r²SCAN run on TiAlN2 (#141), interstitial hydrogen, most stable site, H next to 2 Ti and 4 N and 2 Al finished: shortest H-Ti distance = 1.65 Å, shortest H-N distance = 1.90 Å, shortest H-Al distance = 1.96 Å, distance of H from the nearest ideal Ti site = 1.70 Å
r²SCAN run on Ti (#194), interstitial hydrogen, most stable position, H coordination: 6 Ti finished: shortest H-Ti distance = 2.09 Å, distance of H from the nearest ideal Ti site = 2.05 Å
r²SCAN run on TiSi (#62), one H atom captured by the Ti monovacancy, H coordination: 3 Ti + 4 Si finished: shortest H-Ti distance = 1.95 Å, shortest H-Si distance = 2.37 Å, distance of H from the nearest ideal Ti site (a vacated one) = 1.96 Å
r²SCAN run on TiN (Fm-3m), H trapped at a vacancy of N, H next to 6 Ti finished: shortest H-Ti distance = 2.18 Å, distance of H from the nearest ideal N site (a vacated one) = 0.00 Å